First-principles data

| Crystal | Symmetry | System | Theory | Remark | Result |
|---|---|---|---|---|---|
| InGa3Se4 | P3m1 | neutral In interstitial, under -1% of biaxial strain in the (0001) plane, 32-atom cell | PBE+D3(BJ) | - | calculated maximum bandgap in the neighbourhood of the Fermi energy 0.813 eV; calculated highest occupied to lowest unoccupied eigenvalue gap 0.000 eV |
| Cd2ZnSTe2 | P3m1 | (11-20) surface, 8.6 Å film | PBE | - | electron affinity χ 3.72 eV |
| InAl3N4 | P3m1 | neutral N vacancy (site 3 of 4), 32-atom cell | PBEsol | doubtful | M_tot per cell 0.499 μ_B; maximum local spin moment 0.015 μ_B |
| ordered Sn0.25Si0.75O2 | #71 | - | PBE | - | hole effective mass (harmonic mean over directions) 1.397 m0 |